With DFT (PBEsol), we obtain for Ge3IrLa in No. 107 (on the lattice of LaFeGe3) a nearest-neighbor distance averaged over all atoms of 2.535 Å and an average nearest-neighbor distance at the 5-coordinate Ir site of 2.396 Å.
With DFT (PBEsol), we obtain for AuZn2 in Fm-3m (on the lattice of AuAl2) a nearest-neighbor distance averaged over all atoms of 2.598 Å and an average nearest-neighbor distance at the 4-coordinate Zn site of 2.598 Å.
Calculations on 2H-S2Sn (-2.4% biaxial strain in the (0001) plane, other dimensions held) with PBE+D3(BJ) yield a nearest-neighbor distance averaged over all atoms of 2.557 Å, a smallest first-neighbour distance of sulfur of 2.557 Å and a maximum first-shell bond length around sulfur of 2.557 Å.
With DFT (PBEsol), we obtain for BaSrHfZrO6 in Pmmm (on the lattice of BaCaHfZrO6) a nearest-neighbor distance averaged over all atoms of 2.227 Å and an average nearest-neighbor distance at the 12-coordinate Sr site of 2.906 Å.
Calculations on AlIn5N6 in No. 156 (+1.5% biaxial strain in the (0001) plane, other dimensions held) with DFT (PBE) yield a nearest-neighbor distance averaged over all atoms of 2.124 Å, a smallest first-neighbour distance of aluminum of 1.892 Å and a maximum first-shell bond length around aluminum of 2.110 Å.
With DFT (PBE), we obtain for an isolated sheet of SSeTi (on the lattice of ZrSSe) a nearest-neighbor distance averaged over all atoms of 2.529 Å, a z_max − z_min of the atomic positions of 2.739 Å and an average nearest-neighbor distance at the 6-coordinate Ti site of 2.558 Å.
Calculations on an isolated sheet of S8TiZr3 with DFT (PBE) yield a nearest-neighbor distance averaged over all atoms of 2.505 Å, a z_max − z_min of the atomic positions of 2.945 Å, a length of lattice vector a of 7.250 Å and an average nearest-neighbor distance at the 6-coordinate Ti site of 2.466 Å.
With DFT (r2SCAN), we obtain for CoNi4Si10 in No. 166 (-2.25% uniaxial strain along [0001], other dimensions held) a nearest-neighbor distance averaged over all atoms of 2.273 Å, a smallest first-neighbour distance of nickel of 2.267 Å and a maximum first-shell bond length around nickel of 2.332 Å.
With DFT (PBE), we obtain for an isolated sheet of C (+1% uniaxial strain in its plane, at right angles to a shortest lattice vector, other dimensions held) (remark: doubtful: the k-mesh, or the interpolation on it, may be too coarse) a nearest-neighbor distance averaged over all atoms of 1.427 Å, a smallest first-neighbour distance of carbon of 1.427 Å and a maximum first-shell bond length around carbon of 1.439 Å.
Calculations on an isolated sheet of BrClN2Ti2 with DFT (PBE) yield a nearest-neighbor distance averaged over all atoms of 2.247 Å, a z_max − z_min of the atomic positions of 6.098 Å, a length of lattice vector a of 3.430 Å and an average nearest-neighbor distance at the 4-coordinate Ti site of 2.020 Å.
With DFT (PBE), we obtain for AsClGaLi in No. 24 (+2% biaxial strain in the (010) plane, other dimensions held) a nearest-neighbor distance averaged over all atoms of 2.443 Å and a smallest first-neighbour distance of gallium of 2.399 Å.
Calculations on NiPtV in No. 44 (+2% uniaxial strain along [100], other dimensions held) with DFT (PBEsol) yield a nearest-neighbor distance averaged over all atoms of 2.585 Å, a smallest first-neighbour distance of vanadium of 2.579 Å and a maximum first-shell bond length around vanadium of 2.710 Å.